{"formula": "Al2Co2Ge", "sg": "P-3m1", "xc": "r²SCAN", "resistivity from phonons at 300 K (in the basal plane) [μΩ cm]": 9.873, "resistivity from phonons at 300 K (along c) [μΩ cm]": 17.01, "electron-phonon coupling constant λ": 0.220, "electrons' mean free path at 300 K [nm]": 9.953}